## Li3H3I2ClBr3 (#8)
hybrid DFT (HSE06) results
remark: doubtful: it includes the strain energy of another functional's geometry
energy of mixing from LiHClBr and LiHIBr in the Cm structure: 2.345 meV/atom